DFT results

## bare (0001)-oriented ruthenium surface, surface Ru atom (bonded to 9 Ru, and to Ru of the adsorbate; level with the adsorbate-free surface's top heavy atom; one of 2 alike) beside intact adsorbed RuCp2, coverage = 0.99/nm2
r2SCAN on r2SCAN+rVV10 geometries results
remark: partly dissociated, with a bond stretched by over 18%
net Bader charge of the ruthenium atom in the ground state: -0.03 e
Bader charge on core-ionised Ru, counting the hole's positive charge: -0.33 e